Computed values

## Ge dangling bond (backed by two Si and one Ge) with N in place of the Ge near the interface of SiO2 on relaxed Si0.25Ge0.75(001), within Si0.25Ge0.75, 0.9 Å from interface no. 1
TASK results
remark: one site in one model; the same calculation in HSE06 missed its lab check
transition level above valence band of Si0.25Ge0.75 (0/-2): 0.67 eV